DFT results

[r2SCAN] Ba₀.₂₃₈Pb₀.₇₆₂TiO₃ in P4mm, random substitutional alloy: E_f = -2.75 eV per atom